Formula, Symmetry, Method, Result
CsScSe2, P63/mmc, r²SCAN+rVV10, density 4.86 g/cm³; formation energy ΔEcp relative to the most competing phases -32 meV atom⁻¹; cohesion energy 4.47 eV/atom
LuPd2Al, #194, r²SCAN, density 9.57 g/cm³; formation energy ΔEcp relative to the most competing phases 0 meV atom⁻¹; cohesion energy 4.99 eV/atom; density of states at the Fermi level 0.56 per eV per atom
Sr2NiSbO6, #87, r²SCAN+U, density 6.17 g/cm³
CsPF6, R-3, r²SCAN, density 3.59 g/cm³; formation energy ΔEcp relative to the most competing phases -229 meV atom⁻¹; cohesion energy 4.18 eV/atom